When Li₂GeSe₃ (Cc, no. 9) is calculated with r2SCAN (remark: doubtful: it includes the strain energy of another functional's geometry), the heat of formation is -0.90 eV per atom.
When pyrite-type rhodium diselenide(0 0 1) (Pa-3, no. 205) (thickness t = 9.1 Å) is calculated with PET-OMAD-S (machine-learned potential), the surface energy γ is 0.51 J m⁻².